Calculated properties

Compound; Case; Theory; Remark; Quadrupole coupling C_Q of ¹⁷O [MHz]
InGaZnO₄ (amorphous, quench rate = 3 K/ps); "O atom (bonded to 1 In, 1 Ga and 2 Zn; 3.32 Å from the defect) at an O vacancy holding one H (charge +1; as H on metal; the missing O was bonded to 1 In and 2 Ga; nearest metals Ga at 1.5 Å, Ga at 2.0 Å, In at 2.5 Å, In at 3.2 Å and Ga at 3.6 Å)"; HSE06 on r2SCAN geometries; "such values missed their lab check; a learned potential made the glass; includes a lasting rearrangement of the glass"; -3.46